Calculated properties

Ag-doped Ti(0001) (one substitutional Ag in the topmost layer); RPBE on rescaled rev-vdW-DF2 geometries (remark: the same calculation in rev-vdW-DF2 missed its lab check on pure metals; magnetic, but relaxed without spin); substitution energy E_sub (Ag on the Ti site, elemental solid reference states) -0.61 eV; segregation energy relative to the equivalent site 4.5 Å below the surface (negative if this site is favored) -0.83 eV
Sc substituting for one Ta atom at a depth of 0.8 Å in Si-terminated TaSi2(10-12); r2SCAN+rVV10 on rescaled rev-vdW-DF2 geometries (remark: the same calculation in rev-vdW-DF2 missed its lab check on pure metals); substitution energy E_sub (Sc on the Ta site, elemental solid reference states) -0.26 eV; segregation energy relative to the equivalent site 4.2 Å below the surface (negative if this site is favored) -0.83 eV
Rh in place of one Si atom 3.0 Å below the Co/Si-terminated CoSi(100) surface; rev-vdW-DF2 (remark: this method missed its lab check on pure metals; the clean slab may be magnetic); substitution energy E_sub (Rh on the Si site, elemental solid reference states) 2.09 eV
I substituting for one Ni atom at a depth of 4.3 Å in Al-terminated NiAl(100); BEEF-vdW on rescaled rev-vdW-DF2 geometries (remark: the same calculation in rev-vdW-DF2 missed its lab check on pure metals; the clean slab may be magnetic); substitution energy with I referenced to HI(g) − ½ H2(g) and Ni to ferromagnetic bulk Ni 5.99 eV
Ir substituting for one N atom 2.1 Å below the (100) surface of TiN, Ir displaced from the lattice site after relaxation; RPBE on rescaled rev-vdW-DF2 geometries (remark: the same calculation in rev-vdW-DF2 missed its lab check on pure metals); substitutional formation energy of Ir on the N site relative to bulk Ir and NH3(g) − 3/2 H2 5.68 eV; segregation energy relative to the equivalent site 4.3 Å below the surface (negative if this site is favored) -0.55 eV
Nb-doped Mo(100) (one substitutional dopant, site 4.6 Å below the surface); rev-vdW-DF2 (remark: this method missed its lab check on pure metals); substitution energy E_sub (Nb on the Mo site, elemental solid reference states) -0.21 eV
Hf in place of one Si atom in the top plane of the Si-terminated C49-TiSi2(021) surface, axes a < c < b; rev-vdW-DF2 (remark: this method missed its lab check on pure metals; the real surface would probably be partly covered by its own adatoms; metastable, as the impurity lies lower away from the site); substitution energy E_sub (Hf on the Si site, elemental solid reference states) 0.94 eV; segregation energy relative to the equivalent site 5.4 Å below the surface (negative if this site is favored) -0.34 eV
Rh-doped Cu(100) (one substitutional Rh in the topmost layer); rev-vdW-DF2 (remark: this method missed its lab check on pure metals); substitution energy E_sub (Rh on the Cu site, elemental solid reference states) 0.51 eV; segregation energy relative to the equivalent site 5.4 Å below the surface (negative if this site is favored) 0.52 eV
Ta-doped Ru(10-11) (one substitutional dopant, site 0.3 Å below the surface); BEEF-vdW on rescaled rev-vdW-DF2 geometries (remark: the same calculation in rev-vdW-DF2 missed its lab check on pure metals); substitution energy E_sub (Ta on the Ru site, elemental solid reference states) -0.69 eV; segregation energy relative to the equivalent site 4.4 Å below the surface (negative if this site is favored) 0.11 eV
one sulfur atom incorporated on the nickel sublattice of NiSi at 1.6 Å below the Ni/Si-terminated (010) face, b < a < c setting; BEEF-vdW on rescaled rev-vdW-DF2 geometries (remark: the same calculation in rev-vdW-DF2 missed its lab check on pure metals; metastable, as the impurity lies over 1 eV lower away from the site); substitutional defect formation energy E_f (μ_S from gas-phase H2S minus H2, μ_Ni from the ferromagnetic elemental solid) 2.61 eV; segregation energy relative to the equivalent site 5.0 Å below the surface (negative if this site is favored) -0.73 eV
Al-terminated γ-TiAl(110) with one Ti atom replaced by Pd at a depth of 4.2 Å, Miller indices refer to the four-atom cell; BEEF-vdW on rescaled rev-vdW-DF2 geometries (remark: the same calculation in rev-vdW-DF2 missed its lab check on pure metals); substitution energy E_sub (Pd on the Ti site, elemental solid reference states) -0.32 eV
Mg substituting for one Ni atom in the outermost layer of the ferromagnetic Ni(111) surface; r2SCAN+rVV10 on rescaled rev-vdW-DF2 geometries (remark: the same calculation in rev-vdW-DF2 missed its lab check on pure metals); E_f(Mg_Ni) vs. solid Mg and FM bulk Ni -0.76 eV; segregation energy relative to the equivalent site 4.0 Å below the surface (negative if this site is favored) -0.90 eV
Pd-doped Rh(110) (one substitutional Pd in the topmost layer); RPBE on rescaled rev-vdW-DF2 geometries (remark: the same calculation in rev-vdW-DF2 missed its lab check on pure metals); substitution energy E_sub (Pd on the Rh site, elemental solid reference states) -0.32 eV; segregation energy relative to the equivalent site 5.2 Å below the surface (negative if this site is favored) -0.61 eV
Zr in place of one Si atom in the top plane of the Si-terminated MnP-type RhSi(011) surface, axes b < a < c; RPBE on rescaled rev-vdW-DF2 geometries (remark: the same calculation in rev-vdW-DF2 missed its lab check on pure metals); substitution energy E_sub (Zr on the Si site, elemental solid reference states) 0.41 eV